CSi₃Sn (Cm)
functional: r2SCAN
mean nearest-neighbor distance dNN(Si): 2.086 angstrom